Computed values

## Fe5Pb2Ge (I4/mmm)
rMS-RPBEl results
density of states within about 0.2 eV of the Fermi level: 0.690 states/eV per atom
spin polarisation near the Fermi level: -26.81 %
largest spin moment on one atom: 2.751 μB